Computed values

compound & space group & system & method & remark & result \\
\hline
gas-phase formation of MoOCl₂I₂ and HCl from MoOCl₃I and HI by protonolysis & - & - & PBE0-D3(BJ)//ωB97X-D3(BJ) & the same calculation in ωB97M-V missed its lab check on transition metals' reaction enthalpies & 298 K reaction enthalpy -4.0 kJ mol⁻¹ \\
zircon-type ZrSiO₄ & - & F–H complex (F_O–Hᵢ), charge +1, spin 1/2, about C1 symmetry, nucleus: O with 1 Si at 1.61 Å and 2 Zr at 2.21 to 2.23 Å, 2.21 Å from the atom with the most spin & hybrid DFT (HSE06) & this charge is never the stable one; the sign means little, as η is near 1 & e²qQ/h for ¹⁷O -2.66 MHz; EFG asymmetry (Vxx − Vyy)/Vzz 1 \\
HCHO* on Rh(111) with C5H5 preadsorbed at 1.9 nm⁻² & - & surface cell area 1.57 nm² & optB88-vdW//rev-vdW-DF2 & the same calculation in rev-vdW-DF2 missed its lab check on clean surfaces; the clean surface's cell may differ in width & adsorption energy difference from the bare surface (positive if weaker) -0.02 eV \\
aminated monoclinic HfO2(001), with 3.8 bridging NH2 and 3.8 bridging OH per nm² & - & C atom (in C8H25N4Sn; bonded to 3 H and N; 1.8 Å above the adsorbate-free surface's top heavy atom; one of 2 alike) of reacted Sn(NMe2)4 (turned into C8H25N4Sn (with H from the slab, on Hf and N)), coverage 0.95 per nm² & r2SCAN+rVV10 & the surface is metastable, as it has a lower form; other products may be lower & shortest C–H bond 1.09 Å; distance from C to its farthest bonded H neighbor 1.10 Å; carbon–nitrogen bond length 1.47 Å \\
the reaction Hf(NH)F3* → HfNF3* + H* on Hf/N-terminated HfN(100) & - & - & r2SCAN+rVV10//rev-vdW-DF2 & this method puts whole depositions too far uphill & ΔE of reaction with adsorbates at infinite separation -0.03 eV \\
amorphous form of In₂O₃ & - & O atom (neighbours In at 2.11 Å (which has 5 O), In at 2.19 Å (6 O), In at 2.31 Å (6 O), In at 2.34 Å (6 O), In at 2.62 Å (6 O); 2.44 Å from the defect) at an O vacancy (charge +2; the missing O was bonded to 3 In; nearest metals In at 2.2 Å, In at 2.3 Å, In at 2.4 Å, In at 3.1 Å and In at 3.2 Å), spectral broadening 1 eV, measured ZnO peak used as the energy calibration standard & r2SCAN with half a core hole & not checked against measurements; a learned potential made the glass & X-ray absorption cross-section σ at O K-edge peak 1 of 3 1.30 Mb; maximum cross-section σ_max of O K-edge absorption peak 2 of 3 1.09 Mb; σ_abs at the 3rd of 3 O K-edge peaks 0.45 Mb \\
amorphous gallium zinc oxide with an atomic Ga:Zn ratio of 1:1 & - & Zn atom (neighbours O at 1.87, 1.92, 2.02 and 2.08 Å; nearest metal Zn at 2.69 Å; 2.59 Å from the defect) at interstitial H (charge +1; as a hydroxyl; nearest metals Zn at 2.3 Å, Zn at 2.4 Å, Zn at 2.4 Å, Zn at 2.6 Å and Ga at 3.6 Å) & HSE06 ΔSCF on r2SCAN geometries & not checked against measurements; a learned potential made the glass; without the cell's charged background, about 0.2 eV higher per unit of positive charge & Zn 2p core-level shift (CLS) from the mean Zn binding energy in the pristine film 0.02 eV \\
Aurivillius-phase SBT & Cmc2₁, No. 36 & Au substituting for Bi & hybrid DFT (HSE06) & spin-orbit coupling matters here, and is left out; less sure for a partly filled d or f shell; the host's gap is unsure & trap level Et − Ev (0/2-) 2.49 eV; trap depth Ec − Et (0/2-) 1.27 eV \\
a shorted capacitor of tetragonal (P4mm) BaTiO3 (001) between Ru(0001) electrodes & - & 11 cation planes thick, ending in TiO2, hcp Ru strained to fit the film, abrupt single-domain model, at the interface that the polarization points toward & r2SCAN+rVV10 & not checked against measurements & area-normalised count of contacts from film oxygen to electrode ruthenium 12.7 per nm²; shortest contact distance between film O and electrode Ru atoms 2.14 Å; average O(film)–Ru(electrode) contact distance 2.22 Å; area-normalised count of contacts from film titanium to electrode ruthenium 27.6 per nm²; shortest contact distance between film Ti and electrode Ru atoms 2.45 Å; average Ti(film)–Ru(electrode) contact distance 2.97 Å \\
amorphous In-Ga-Zn-O (In:Ga:Zn = 1:4:1) & - & Ga atom (bonded to 5 O; 3.87 Å from the defect) at interstitial H (charge -1; as a hydroxyl; nearest metals Ga at 2.4 Å, Zn at 2.5 Å, Ga at 2.8 Å, In at 2.8 Å and Zn at 3.0 Å) & HSE06 on r2SCAN geometries & such values missed their lab check; a learned potential made the glass; metals trap two of the electrons, and in HSE06 such forms are almost never as stable as charge +1 & ⁷¹Ga NMR quadrupolar coupling parameter C_Q -7.8 MHz \\
Si₀.₅Ge₀.₅(100)-p(2×2) (clean, asymmetric-dimer model) & - & surface Si atom (bonded to Si and 2 Ge, and to C of the adsorbate; 0.5 Å below the adsorbate-free surface's top heavy atom) beside intact adsorbed RuCp2, adsorbed at a surface density of 0.82 × 10¹⁴ per cm² & r2SCAN ΔSCF on r2SCAN+rVV10 geometries & its lab check passed, but had no case like this; one random arrangement of the alloy; partly dissociated, with a bond stretched by over 18% & Si 2p3/2 BE (vs. E_vac of the adsorbate-free surface, one-point calibration to experiment) 104.16 eV; Si 2p3/2 chemical shift referenced to the substrate's own Si 2p3/2 line -0.05 eV; Si 2p3/2 core-level shift excluding final-state screening, relative to the same line of the substrate -0.12 eV; final-state contribution to the Si 2p3/2 core-level shift relative to the substrate peak 0.07 eV \\
trisilylamine adsorbed on a free monolayer of WSe2 & - & coverage 0.66 per nm², intact & r2SCAN+rVV10 & - & adsorption-induced deformation energy of the surface 0.00 eV; E(adsorbate in adsorbed geometry) − E(relaxed free adsorbate) 0.05 eV; interaction energy of adsorbate and substrate frozen in their adsorbed geometries -0.50 eV; ΔEc,nl on adsorption (nonlocal dispersion term) -0.37 eV \\